Task: estimate the r2SCAN result for Mg₂TiSn (P4/mmm, no. 123).
Answer: phonon-limited basal-plane resistivity at room temperature 17.18 uOhm cm, ρph(300 K) along c 18.82 uOhm cm, λep 0.205 and mean free path of electrons at room temperature 10.32 nm

Q: What does PBEsol give for HfAuGa (F-43m) (remark: doubtful)?
A: The static relative permittivity is 23.1.

Q: What does mBJ give for ScYAl₂N₄ (P2/m, no. 10)?
A: The conduction-band effective mass is 0.45 mₑ.

Q: What does r²SCAN+rVV10 give for SrRhF₆ (R-3, no. 148)?
A: The magnetization M is 0.12 μB per atom.